1. YPd2Sn, (110)-cut slab, ~7 Å thick, outermost Pd replaced by Ni: HSE06 vacuum work function 3.42 eV
2. Mn4FeNi5 [C2/m], (100) slab, 11.5 Å slab: r²SCAN vacuum work function 3.81 eV